## Ta11Nb in Cmmm
r²SCAN results
average DOS within approximately ±0.4 eV of the Fermi level: 1.268 states/eV per atom

## PtTa2S4Se2, P substituting for Se in a sheet, 1 in 10
r²SCAN results
a-axis lattice constant: 3.307 angstrom
b: 18.50 angstrom
thickness between the outermost atoms: 3.663 angstrom
average of the 3 shortest interatomic distances from the doping site: 2.488 angstrom
ΔA<sub>atom</sub>/A<sub>atom</sub>: -0.812 %

## Ba<sub>3</sub>Ti<sub>4</sub>O<sub>9</sub> in No. 166, neutral missing Ba atom (9-fold site), 32-atom cell
r2SCAN-L results
average DOS within approximately ±0.4 eV of the Fermi level: 0.318 states/eV per atom
spin polarisation in the vicinity of the Fermi level: 64.45 %
total spin moment m<sub>s</sub> of the cell: 5.908 Bohr magnetons
max. atomic spin moment m<sub>s</sub>: 0.792 Bohr magnetons

## TiAg2 in P6/mmm, (10-11) surface, 6.7 Å film
PBEsol results
calculated VBM–CBM gap: 0.00 eV

## Zr<sub>6</sub>Ga<sub>2</sub>Al in No. 189
r2SCAN+SOC results
average DOS within approximately ±0.2 eV of the Fermi level: 1.081 states/eV per atom

## Sc<sub>8</sub>C<sub>4</sub>N in No. 166
PBEsol results
C44: 55.13 GPa
Hill-averaged Poisson ratio: 0.239

## HfTiS2 in Imm2
RPA@r2SCAN results
mixing energy relative to TiS and HfS in the P-6m2 structure: 10.73 meV/atom

## Pt<sub>3</sub>In<sub>2</sub> in No. 194, substitutional Ni impurity at the Pt site, 1 in 24
LDA results
remark: doubtful: it includes the strain energy of another functional's geometry
substitution energy E<sub>sub</sub>: 0.55 eV

## Ag<sub>4</sub>CuZn<sub>5</sub> in No. 123
r²SCAN results
volume per atom: 14.9 A^3/atom

## Ca<sub>2</sub>PtGe<sub>3</sub> in No. 191, substitutional Si impurity at the Ge site, 1 in 12
r²SCAN results
a-axis lattice constant: 8.433 angstrom
lattice constant c: 4.228 angstrom
average of the 3 shortest interatomic distances from the doping site: 2.377 angstrom
change in average atomic volume: -0.465 %

## In<sub>2</sub>Al<sub>2</sub>P<sub>3</sub>As in No. 42, neutral Al antisite on the In site, 32-atom cell, from the pure elements
r2SCAN+SOC results
remark: doubtful: it includes the strain energy of another functional's geometry
E<sub>form</sub>: -0.64 eV

## NbRhAs<sub>2</sub> in No. 62
LDA results
remark: doubtful: it includes the strain energy of another functional's geometry
formation energy from the elements: -0.64 eV/atom